Calculated properties

Crystal  Case  Method  Remark  log10 rate constant (cm3 molecule-1 s-1, 100 °C, high-P limit)  log10 rate constant (cm3 molecule-1 s-1, 200 °C, high-P limit)  log10 rate constant (cm3 molecule-1 s-1, 300 °C, high-P limit)  log10 rate constant (cm3 molecule-1 s-1, 400 °C, high-P limit)
gas-phase abstraction Cu(acac)2 + OH → Cu(CH3C(O)CHC(CH2)O)(acac) + H2O  acac: acetylacetonate  transition-state theory with Eckart tunneling on PBE0-D3(BJ)//ωB97X-D3(BJ)  not checked against measurements  -10.4  -10.8  -11.1  -11.3
gas-phase reaction HfCpCl3 + SiH3OSiOSiH3 → Hf(SiCl(OSiH3)2)CpCl2  second reactant: a molecular model of a twofold Si, which is a silylene; surface modeled: silica  transition-state theory with Eckart tunneling on PBE0-D3(BJ)//ωB97X-D3(BJ)  not checked against measurements; another of the model's groups binds in the highest saddle, which may lie too low; overstated, as the saddle lies below the reactants  -13.4  -14.2  -14.8  -15.1
the gas-phase reaction RuO4 + B(OH)(OSiH3)2 → RuO3(OB(OSiH3)2)(OH)  second reactant: a molecular model of boron's hydroxyl; surface modeled: silica  transition-state theory with Eckart tunneling on ωB97M-V//ωB97X-D3(BJ)  not checked against measurements  -31.9  -28.3  -25.8  -24.1
gas-phase abstraction reaction of H atoms with IrCl(CO)3 to give Ir(CO)3 and HCl  -  transition-state theory with Eckart tunneling on CCSD(T)//ωB97X-D3(BJ)  not checked against measurements; overstated, as the saddle lies below the reactants; strong spin-orbit coupling is left out; its basis overbinds saddles with such heavy atoms, so the barrier is probably too low  -8.7  -8.8  -9.0  -9.2
gas-phase reaction MoO2Br2 + SiF(OH)(OSiH3)2 → MoO2(OSiF(OSiH3)2)Br + HBr  second reactant: a molecular model of a silanol beside a fluoride; surface modeled: silica  transition-state theory with Eckart tunneling on r2SCAN-D4//ωB97X-D3(BJ)  not checked against measurements  -22.1  -21.1  -20.4  -19.9
gas-phase addition of SiH4 to MoO2Br2 to form MoH(O)(SiH3O)Br2  -  transition-state theory with Eckart tunneling on r2SCAN-D4//ωB97X-D3(BJ)  not checked against measurements; may be far slower at low pressure  -24.8  -22.4  -20.8  -19.6
gas-phase reaction Zr(N(CH3)2)4 + SiH3NHSiH3 → Zr(N(SiH3)2)(N(CH3)2)3 + HN(CH3)2  second reactant: a molecular model of an imide bridge; surface modeled: silicon nitride  transition-state theory with Eckart tunneling on PW6B95-D3(BJ)//ωB97X-D3(BJ)  not checked against measurements; overstated, as the saddle lies below the reactants  -15.9  -15.9  -15.9  -15.8
gas-phase reaction HfCpCl3 + cyclo[OSiH2OSiH2OSiH2OSiH2] → Hf(OSiH2OSiH2OSiH2OSiH2(cyclo[CHCHCHCHCH]))Cl3  second reactant: a molecular model of a siloxane ring of four Si; surface modeled: silica  transition-state theory with Eckart tunneling on PW6B95-D3(BJ)//ωB97X-D3(BJ)  not checked against measurements; another of the model's groups binds in the highest saddle, which may lie too low  -38.5  -34.0  -31.0  -28.8
gas-phase oxidative addition Ru(CH3)Cp(CO) + NH3 → RuH(CH3)(NH2)Cp(CO)  -  transition-state theory with Eckart tunneling on PW6B95-D3(BJ)//ωB97X-D3(BJ)  the same calculation in ωB97M-V missed its lab check on rates; may be far slower at low pressure  -21.5  -19.9  -18.8  -18.1
gas-phase reaction CH3CH2SH + Si(OH)3(Si(OH)3) → SiH(OH)3 + Si(OH)3(SCH2CH3)  second reactant: a molecular model of an oxygen vacancy, which is an Si-Si bond; surface modeled: silica  transition-state theory with Eckart tunneling on r2SCAN-D4//ωB97X-D3(BJ)  not checked against measurements  -38.1  -33.5  -30.4  -28.2
gas-phase reaction Ru(C2H5)Cp(CO)2 + Si(OH)(NH2)3 → Ru(OSi(NH2)3)Cp(CO)2 + C2H6  second reactant: a molecular model of a silanol on nitride; surface modeled: silicon nitride  transition-state theory with Eckart tunneling on PBE0-D3(BJ)//ωB97X-D3(BJ)  not checked against measurements  -42.6  -37.1  -33.5  -30.9
gas-phase reaction HF + cyclo[OSiH2OSiH2] → HOSiH2OSiH2F  second reactant: a molecular model of a siloxane ring of two Si; surface modeled: silica  transition-state theory with Eckart tunneling on PBE0-D3(BJ)//ωB97X-D3(BJ)  not checked against measurements  -16.0  -15.3  -14.8  -14.4
gas-phase abstraction pathway from AlH(CH3)2 + OH to AlH(CH2)(CH3) + H2O  -  transition-state theory with Eckart tunneling on PW6B95-D3(BJ)//ωB97X-D3(BJ)  in ωB97M-V at 300 °C it's limited by collisions, so only an upper bound; overstated, as the saddle lies below the reactants; the pair may be trapped as a complex  -9.2  -9.2  -9.1  -9.1
gas-phase addition of HI to MoO2Br2 to form MoO(OH)Br2I  -  transition-state theory with Eckart tunneling on PBE0-D3(BJ)//ωB97X-D3(BJ)  not checked against measurements; part of the path wasn't followed, so the barrier may be higher; may be far slower at low pressure  -20.5  -19.1  -18.2  -17.5
gas-phase reaction HCl + cyclo[OSiH2OSiH2OSiH2] → HOSiH2OSiH2OSiH2Cl  second reactant: a molecular model of a siloxane ring of three Si; surface modeled: silica  transition-state theory with Eckart tunneling on ωB97M-V//ωB97X-D3(BJ)  not checked against measurements; part of the path wasn't followed, so the barrier may be higher  -24.6  -22.0  -20.3  -19.1
reaction TaF5(g) + SiHCl3(g) → Ta(SiCl3)F4(g) + HF(g)  -  transition-state theory with Eckart tunneling on CCSD(T)//ωB97X-D3(BJ)  not checked against measurements; its basis overbinds saddles with such heavy atoms, so the barrier is probably too low  -40.6  -35.1  -31.6  -29.0
gas-phase reaction Hf(CH3)2Cp2 + cyclo[OSiH2OSiH2OSiH2] → Hf(OSiH2OSiH2OSiH2CH3)(CH3)Cp2  second reactant: a molecular model of a siloxane ring of three Si; surface modeled: silica  transition-state theory with Eckart tunneling on r2SCAN-D4//ωB97X-D3(BJ)  not checked against measurements  -29.1  -26.6  -25.0  -23.8
gas-phase abstraction Ru(cymene)(tmm) + H → Ru(cyclo[C(CH(CH2)(CH3))CHCHC(CH3)CHCH])(tmm) + H2  cymene: p-cymene, tmm: trimethylenemethane  transition-state theory with Eckart tunneling on PBE0-D3(BJ)//ωB97X-D3(BJ)  not checked against measurements  -14.5  -13.8  -13.2  -12.8
gas-phase abstraction pathway from HfF4 + SiH3 to HfF3 + SiH3F  -  transition-state theory with Eckart tunneling on CCSD(T)//ωB97X-D3(BJ)  not checked against measurements; strong spin-orbit coupling is left out; its basis overbinds saddles with such heavy atoms, so the barrier is probably too low  -19.7  -18.2  -17.2  -16.5
the gas-phase reaction Ru(C2H5)Cp(CO)2 + SiH(NH2)3 → RuHCp(CO)2 + Si(NH2)3(CH2CH3)  second reactant: a molecular model of a hydride on nitride; surface modeled: silicon nitride  transition-state theory with Eckart tunneling on r2SCAN-D4//ωB97X-D3(BJ)  not checked against measurements; part of the path wasn't followed, so the barrier may be higher  -38.8  -33.9  -30.8  -28.5
metathesis reaction TiF4 + SiH2Cl2 → TiHF3 + SiHCl2F in the gas phase  -  transition-state theory with Eckart tunneling on PW6B95-D3(BJ)//ωB97X-D3(BJ)  not checked against measurements  -26.5  -24.0  -22.3  -21.1
gas-phase formation of SiH3OCH3 and HN(CH3)2 from SiH3N(CH3)2 and CH3OH by protonolysis  -  transition-state theory with Eckart tunneling on CCSD(T)//ωB97X-D3(BJ)  the same calculation in ωB97M-V missed its lab check on rates  -22.6  -21.0  -19.9  -19.1
gas-phase reaction MoOF4 + cyclo[NHSiH2NHSiH2] → MoO(cyclo[NSiH2NHSiH2])F3 + HF  second reactant: a molecular model of a silazane ring of two Si; surface modeled: silicon nitride  transition-state theory with Eckart tunneling on r2SCAN-D4//ωB97X-D3(BJ) (ωB97X-V for some structures)  not checked against measurements; a structure keeps a stray imaginary mode  -17.2  -16.7  -16.3  -16.1
metathesis reaction NbF5 + Si2H6 → NbHF4 + SiH3SiH2F in the gas phase  -  transition-state theory with Eckart tunneling on r2SCAN-D4//ωB97X-D3(BJ)  not checked against measurements  -24.4  -22.2  -20.8  -19.7